First-principles data

[r²SCAN] Ca2LaNi3Pt6 (R-3m): worst-axis ρ_0λ = 26.4 ×10⁻¹⁶ Ω m², current spin polarisation P = -5 %
[r2SCAN+rVV10] C13H16Br2Zr (P-1): B_0 = 10 GPa
[r²SCAN] Li2CaLuF8 (I-4): absolute value of the nuclear quadrupole coupling constant of lutetium = 754 MHz, highest Lu NQR frequency = 162 MHz
[r²SCAN] AgScS2 (R3m): band gap pressure coefficient = -40.6 meV/GPa, computed volume deformation potential of the band gap a_V = 2.93 eV, computed a_V (lowest direct gap) = 1.78 eV, B = 72.2 GPa